When a bilayer of WSSe (S-W-Se from the bottom) sliding from AbA BaB to AbA CbC stacking (atomic planes listed from the bottom, A/B/C for anions and a/b/c for cations) is calculated with r²SCAN+rVV10 (remark: not checked against measurements), the magnitude of the electrostatic potential step across a lone WSSe layer on this lattice is 0.716 V, the change in the electrostatic potential step (top vacuum minus bottom vacuum) is -13.5 mV, the switchable 2D polarization (half the absolute change in out-of-plane dipole moment per unit area) is 0.060 pC/m, the areal interlayer binding energy with AbA BaB stacking order is 22.05 meV Å⁻², the E_barrier for sliding from AbA BaB is 23.94 meV per unit cell and the interlayer slip barrier per unit area from the AbA BaB-stacked structure is 2.638 meV Å⁻².